formula & system & theory & remark & O 1s binding energy shift in the initial-state approximation, relative to the O mean in the pristine film [eV] & initial-state ΔBE(O 1s) vs. the same atom without the defect [eV] \\
\hline
indium zinc oxide (amorphous, 1 In per 1 Zn) & O atom (bonded to 3 In and 1 Zn; 3.01 Å from the defect) at an O vacancy (charge 0; the missing O was bonded to 3 In and 1 Zn; nearest metals Zn at 1.9 Å, In at 2.1 Å, In at 2.2 Å, In at 2.7 Å and Zn at 3.3 Å) & r²SCAN & not checked against measurements; a learned potential made the glass; the structure isn't a minimum in HSE06; it may ionize in a larger cell; with the core hole its sign may differ & 0.61 & 0.12 \\
amorphous oxide with a metal composition of In:Ga:Zn = 1:3:2 & O atom (bonded to 2 Ga and 1 Zn; 2.97 Å from the defect) at an O vacancy (charge 0; the missing O was bonded to 3 Ga; nearest metals Ga at 1.4 Å, Ga at 1.7 Å, Ga at 2.1 Å, Ga at 3.5 Å and Ga at 3.5 Å) & r²SCAN & not checked against measurements; a learned potential made the glass; with the core hole its sign may differ & -0.28 & -0.28 \\
amorphous InGaZnO4 with a low mass density of 4.75 g cm⁻³ & O atom (bonded to 1 In, 1 Ga and 1 Zn; 2.63 Å from the defect) at an O vacancy holding two H (charge +2; as one H on metal and a hydroxyl; the missing O was bonded to 2 In and 1 Ga; nearest metals Ga at 1.7 Å, In at 2.0 Å, In at 2.3 Å, In at 3.6 Å and Zn at 4.6 Å) & r²SCAN & not checked against measurements; a learned potential made the glass; without the cell's charged background, about 0.2 eV higher per unit of positive charge; with the core hole its sign may differ & -0.07 & 0.21 \\
amorphous oxide with a metal composition of In:Ga:Zn = 3:2:1 & O atom (bonded to 2 In and 2 Ga; 2.61 Å from the defect) at interstitial H (charge -1; as a hydroxyl; nearest metals Zn at 2.3 Å, Ga at 2.5 Å, In at 2.7 Å, In at 2.7 Å and In at 2.7 Å) & r²SCAN & not checked against measurements; a learned potential made the glass; it may ionize in a larger cell; metals trap two of the electrons, and in HSE06 such forms are almost never as stable as charge +1; includes a lasting rearrangement of the glass; without the cell's charged background, about 0.2 eV higher per unit of positive charge; with the core hole its sign may differ & 0.01 & -0.18 \\
gallium zinc oxide (amorphous, 1 Ga per 5 Zn) & O atom (bonded to 2 Ga and 2 Zn; 3.08 Å from the defect) at an O vacancy holding one H (charge +1; as H on metal; the missing O was bonded to 1 Ga and 3 Zn; nearest metals Zn at 1.5 Å, Zn at 2.1 Å, Zn at 2.1 Å, Ga at 2.4 Å and Zn at 3.4 Å) & r²SCAN & not checked against measurements; a learned potential made the glass; without the cell's charged background, about 0.2 eV higher per unit of positive charge; with the core hole its sign may differ & 0.67 & -0.10 \\
amorphous oxide with a metal composition of In:Ga:Zn = 2:1:1 & O atom (bonded to 2 In and 2 Zn; 2.44 Å from the defect) at an O vacancy holding two H (charge 0; as two H on metals; the missing O was bonded to 1 In, 1 Ga and 2 Zn; nearest metals In at 1.9 Å, Ga at 2.0 Å, Zn at 2.1 Å, Zn at 2.2 Å and Zn at 3.6 Å) & r²SCAN & not checked against measurements; a learned potential made the glass; with the core hole its sign may differ & 0.38 & 0.29 \\
amorphous oxide with a metal composition of In:Ga:Zn = 1:1:4 & O atom (bonded to 1 Ga and 2 Zn; 3.14 Å from the defect) at interstitial H (charge -1; as H on metal; nearest metals Zn at 1.7 Å, In at 1.8 Å, Zn at 2.6 Å, Ga at 3.2 Å and Zn at 3.2 Å) & r²SCAN & not checked against measurements; a learned potential made the glass; usually not the lowest form at this charge; without the cell's charged background, about 0.2 eV higher per unit of positive charge; with the core hole its sign may differ & -0.19 & 0.04 \\
amorphous oxide with a metal composition of In:Ga:Zn = 1:1:2 & O atom (bonded to 1 In and 2 Zn; 3.54 Å from the defect) at interstitial H (charge +1; as a hydroxyl; nearest metals Zn at 2.5 Å, Zn at 2.6 Å, In at 2.8 Å, Zn at 2.8 Å and Zn at 2.9 Å) & r²SCAN & not checked against measurements; a learned potential made the glass; without the cell's charged background, about 0.2 eV higher per unit of positive charge; with the core hole its sign may differ & -0.50 & 0.18 \\
amorphous In-Ga-Zn oxide (In:Ga:Zn = 4:1:1) & O atom (bonded to 3 In; 2.76 Å from the defect) at an O vacancy holding one H (charge -1; as H on metal; the missing O was bonded to 3 In and 1 Ga; nearest metals In at 2.2 Å, In at 2.2 Å, Ga at 2.6 Å, In at 2.9 Å and In at 3.0 Å) & r²SCAN & not checked against measurements; a learned potential made the glass; metals trap two of the electrons, and in HSE06 such forms are almost never as stable as charge +1; includes a lasting rearrangement of the glass; without the cell's charged background, about 0.2 eV higher per unit of positive charge; with the core hole its sign may differ & -0.07 & 0.11 \\
indium gallium oxide (amorphous, 1 In per 1 Ga) & O atom (bonded to 2 In and 1 Ga; 2.63 Å from the defect) at an O vacancy (charge 0; the missing O was bonded to 1 In and 2 Ga; nearest metals Ga at 1.6 Å, In at 2.2 Å, Ga at 3.1 Å, Ga at 3.7 Å and In at 3.8 Å) & r²SCAN & not checked against measurements; a learned potential made the glass; with the core hole its sign may differ & 0.09 & 0.08 \\
amorphous In-Ga-Zn oxide (In:Ga:Zn = 1:3:6) & O atom (bonded to 1 In and 3 Zn; 3.16 Å from the defect) at an O vacancy (charge +2; the missing O was bonded to 1 In, 1 Ga and 1 Zn; nearest metals Ga at 2.3 Å, Zn at 2.4 Å, In at 2.5 Å, Ga at 2.7 Å and Zn at 3.2 Å) & r²SCAN & not checked against measurements; a learned potential made the glass; without the cell's charged background, about 0.2 eV higher per unit of positive charge; with the core hole its sign may differ & 0.07 & 0.12 \\
amorphous oxide with a metal composition of In:Ga:Zn = 5:1:6 & O atom (bonded to 1 In and 3 Zn; 2.92 Å from the defect) at an O vacancy holding one H (charge +1; as H on metal; the missing O was bonded to 1 In, 1 Ga and 2 Zn; nearest metals Zn at 1.9 Å, In at 2.0 Å, Ga at 2.9 Å, Zn at 3.5 Å and Zn at 3.6 Å) & r²SCAN & not checked against measurements; a learned potential made the glass; includes a lasting rearrangement of the glass; without the cell's charged background, about 0.2 eV higher per unit of positive charge; with the core hole its sign may differ & 0.06 & 0.07 \\
indium zinc oxide (amorphous, 2 In per 1 Zn) & O atom (bonded to 4 In; 3.49 Å from the defect) at an O vacancy holding two H (charge +2; as one H on metal and a hydroxyl; the missing O was bonded to 4 In; nearest metals In at 2.1 Å, In at 2.2 Å, In at 2.7 Å, In at 3.1 Å and In at 3.5 Å) & r²SCAN & not checked against measurements; a learned potential made the glass; without the cell's charged background, about 0.2 eV higher per unit of positive charge; with the core hole its sign may differ & -0.02 & 0.25 \\
amorphous In-Ga-Zn oxide (In:Ga:Zn = 1:2:1) & O atom (bonded to 3 In and 1 Ga; 3.90 Å from the defect) at interstitial H (charge -1; as a hydroxyl; nearest metals In at 2.5 Å, In at 2.6 Å, In at 2.6 Å, Ga at 2.9 Å and In at 3.0 Å) & r²SCAN & not checked against measurements; a learned potential made the glass; it may ionize in a larger cell; metals trap two of the electrons, and in HSE06 such forms are almost never as stable as charge +1; includes a lasting rearrangement of the glass; without the cell's charged background, about 0.2 eV higher per unit of positive charge; with the core hole its sign may differ & 0.75 & -0.01 \\
glassy In2O3 & O atom (bonded to 3 In; 3.56 Å from the defect) at an O vacancy (charge +2; the missing O was bonded to 3 In; nearest metals In at 2.2 Å, In at 2.6 Å, In at 2.7 Å, In at 3.4 Å and In at 3.7 Å) & r²SCAN & not checked against measurements; a learned potential made the glass; includes a lasting rearrangement of the glass; without the cell's charged background, about 0.2 eV higher per unit of positive charge; with the core hole its sign may differ & -0.16 & 0.12 \\
amorphous In-Zn oxide (In:Zn = 1:3) & O atom (bonded to 4 Zn; 2.67 Å from the defect) at an O vacancy holding one H (charge +1; as H on metal; the missing O was bonded to 2 In and 2 Zn; nearest metals Zn at 1.8 Å, In at 2.2 Å, In at 2.4 Å, Zn at 2.6 Å and Zn at 3.0 Å) & r²SCAN & not checked against measurements; a learned potential made the glass; without the cell's charged background, about 0.2 eV higher per unit of positive charge; with the core hole its sign may differ & 0.55 & 0.16 \\